DFT results

DFT-HSE06 predicts that a Ca dopant on a La site next to a Hf dopant on an Al site in rhombohedral lanthanum aluminum oxide (space group #167) (most favourable atomic arrangement for each defect charge) (remark: rough, as the host's stress is far from linear; depends on the cell's size; not checked against measurements) has a change in defect formation energy at -1.5% volumetric strain under hydrostatic deformation, charge state 0 of 248 meV, a change in defect formation energy at +1.5% volumetric strain under hydrostatic deformation, charge state 0 of -237 meV and a strain-induced shift in formation energy for the lowest-energy defect orientation, uniaxial stress along [100], -1% strain, q = 0 of 8 meV.